Calculated properties

r2SCAN gives Ga diffusion along the coincidence interface of Rh(111) with O-terminated α-quartz SiO2(0001) (matched at 13:4 surface cells, rotated by 13.9°, SiO2 strained by -1.5% and -1.5%) (remark: this method missed its lab check; an idealized interface) an energy change on segregation from the lowest-energy site in bulk Rh (negative if energetically favourable) of -0.67 eV.
PBEsol predicts that sulfur grain-boundary diffusion along the CSL Σ5 (310)[001] symmetric tilt boundary in face-centred cubic rhodium (remark: the same calculation in r2SCAN missed its lab check) has an energy change on segregation from the lowest-energy site in bulk Rh (negative if energetically favourable) of -1.90 eV.
r2SCAN gives Ag diffusion along the Rh(111)/Al-terminated α-Al2O3(0001) coincidence interface (matched at 3:1 surface cells, rotated by 30°, Al2O3 strained by -2.2% and -2.2%) (remark: this method missed its lab check; an idealized interface; the cell's two interfaces act on each other across the thin layer) an energy change on segregation from the lowest-energy site in bulk Rh (negative if energetically favourable) of -0.35 eV.